First-principles data

Compound, Space group, Method, Formation energy per atom [eV atom⁻¹]
Cs1 F4 Mn1, Pbam, r2SCAN+U, -2.97